Simulation summary

Calculations on CdCs$_{2}$Np$_{2}$S$_{6}$ (C2/m) with r²SCAN+rVV10 yield a field gradient Vzz (Cs) of -13.7 ×10²¹ V/m², a field gradient's asymmetry (Cs) of 0.12, a quadrupole coupling size (Cs) of 1.14 MHz, a highest NQR line (Cs) of 0.243 MHz, a field gradient Vzz (Cd) of 2.47 ×10²¹ V/m² and a field gradient's asymmetry (Cd) of 0.77.